Calculated properties

We ran ωB97X-D3(BJ) on gaseous InH3(C2H4)⁻ (doublet, anion of: (ethylene)trihydridoindium) and found that its smallest angle between two In–H bonds at the same In atom is 111 degrees and its maximum H-In-H angle is 112 degrees.